We ran GGA-PBEsol on a 20-µm-thick zinc-blende BP drift layer with a doping concentration of 5×10¹⁵ cm⁻³ and found that its formation energy relative to the binaries is 0.0 meV atom⁻¹.
We ran GGA-PBEsol on 10 µm of 3C-GaN, doped to 7e15 cm⁻³ and found that its formation energy relative to the binaries is 6.5 meV atom⁻¹.
When InSb deformed to −0.7% strain is calculated with GGA-PBEsol, the formation energy relative to the binaries is 0.0 meV atom⁻¹.
We ran GGA-PBEsol on 3C-C (thickness 20 µm, doping 4e15 cm⁻³) and found that its formation energy relative to the binaries is 0.0 meV atom⁻¹.
When a 10-micrometer layer of the 2H polytype of AlN with 1 × 10¹⁶ dopant atoms/cm³ is calculated with GGA-PBEsol, the formation energy relative to the binaries is 0.0 meV atom⁻¹.
When GaIn₃As₃Sb deformed to −1% strain is calculated with GGA-PBEsol, the formation energy relative to the binaries is 36.0 meV atom⁻¹.
When AlInP₂ (0.95 µm, 1e15 cm⁻³ doping) is calculated with GGA-PBEsol, the formation energy relative to the binaries is 10.8 meV atom⁻¹.
We ran GGA-PBEsol on a 10-micrometer layer of the 2H polytype of SiC with 5 × 10¹⁶ dopant atoms/cm³ and found that its formation energy relative to the binaries is 0.6 meV atom⁻¹.
We ran GGA-PBEsol on Ga2In2As3Sb at −2% strain and found that its formation energy relative to the binaries is 48.9 meV atom⁻¹.
We ran GGA-PBEsol on In₄AsP₃ (0.95 µm, 1e15 cm⁻³ doping) and found that its formation energy relative to the binaries is 4.5 meV atom⁻¹.
When GaP (0.8 µm, 1e15 cm⁻³ doping) is calculated with GGA-PBEsol, the formation energy relative to the binaries is 0.0 meV atom⁻¹.
When InP (1 µm, 1e15 cm⁻³ doping) is calculated with GGA-PBEsol, the formation energy relative to the binaries is 0.0 meV atom⁻¹.
When 1.4 µm of Al3InP4, doped to 3e16 cm⁻³ is calculated with GGA-PBEsol, the formation energy relative to the binaries is 8.6 meV atom⁻¹.
When In₄As₃P deformed to −2% strain is calculated with GGA-PBEsol, the formation energy relative to the binaries is 4.3 meV atom⁻¹.
When 1.05 µm of GeSi, doped to 1e15 cm⁻³ is calculated with GGA-PBEsol, the formation energy relative to the binaries is 14.4 meV atom⁻¹.
When In4As3Sb at −1% strain is calculated with GGA-PBEsol, the formation energy relative to the binaries is 17.6 meV atom⁻¹.